{"compound": "Ir(111) + 1/4 ML O (fcc hollows, 2×2)", "system": "band of the twist of CH2 bonded to C and Ir (mixed with the bend of CH bonded to two C and Pt; one mode per cell) at the reacting site after the step Pt(MeCp)Me3 → C9H15Pt* + H* (Pt(MeCp)Me3 dissociates at a C-H bond of the ring's methyl), lateral cell size 1.0 nm²", "method": "DFT-PBEsol", "remark": "such values missed their lab check in r2SCAN+rVV10; the product may have lower forms", "harmonic frequency ω [1/cm]": 1029}
{"compound": "ordered GeSe₀.₇₅S₀.₂₅", "space_group": "P-1, no. 2", "system": "Pt in an interstitial position (Ptᵢ), chemically ordered alloy", "method": "r²SCAN+rVV10 with HSE06 band edges", "remark": "a lower state may be missing; a further charge may be stable; a charge may not be stable", "maximum stable charge state, q_max [e]": 2, "lowest stable charge state [e]": 0.00}
{"compound": "corundum (aluminum oxide)", "system": "Cl–F defect pair (Cl_O–F_O), charge -1, spin 1/2, about C1 symmetry, nucleus: Al with 5 O at 1.83 to 2.14 Å, 2.48 Å from the atom with the most spin", "method": "r²SCAN on HSE06 geometries", "remark": "this charge is never the stable one", "quadrupole coupling constant CQ(²⁷Al) [MHz]": -13.2, "∫(ρ↑ − ρ↓) dV over the atom's Voronoi cell [electrons]": 0.153}
{"compound": "bixbyite yttria", "system": "Zr dopant on an Y site (Zr_Y), charge 0, spin 1/2, on the Y site with 6 O at a mean 2.28 Å, about C3 symmetry, nucleus: Y with 6 O at 2.25 to 2.33 Å, 3.52 Å from the atom with the most spin, mean of 3 alike", "method": "DFT-HSE06", "remark": "hardly checked against measurements for such a metal; the isotropic part lacks core polarization", "⁸⁹Y hyperfine A-tensor eigenvalue of smallest magnitude [MHz]": -3.93, "intermediate-magnitude principal component of A(⁸⁹Y) [MHz]": -4.17, "largest-magnitude principal value of the ⁸⁹Y hyperfine tensor [MHz]": -4.35}